First-principles data

compound & system & method & remark & difference of the Zr 3d binding energy from that of gaseous ZrF4 (the solid's counted from the Fermi level, and the gas's from the vacuum level) [eV] \\
\hline
amorphous ZrO$_{2}$ layer contacted on both sides by Pt(111) & Zr atom (bonded to 6 O at 2.00 to 2.27 Å; 3.9 Å into the amorphous ZrO2 from the electrode's outer plane) in a stack & PBEsol ΔSCF on r2SCAN geometries & atoms' shifts narrowly missed their lab check; one small model of the interface; the oxide's binding energies are probably too high & -9.61 \\
orthorhombic-phase Hf$_{0.5}$Zr$_{0.5}$O$_{2}$ with TiN(111) top and bottom electrodes and 5.6 O atoms added per nm² & Zr atom (bonded to 6 O at 2.00 to 2.58 Å and 1 Cl at 2.52 Å; bonded to the added Cl; 2.9 Å into the orthorhombic Hf0.5Zr0.5O2 from the electrode's outer plane that the polarization points away from) at Cl on O's site (1.6 Å into the orthorhombic Hf0.5Zr0.5O2 from the electrode's outer plane that the polarization points away from) in a stack & PBEsol ΔSCF on r2SCAN geometries & atoms' shifts narrowly missed their lab check; one small model of the interface; the oxide has a head-to-head domain wall; a final state screened by an electron from the metal, up to 1 eV under the poorly screened one; the oxide's binding energies are probably too high & -9.03 \\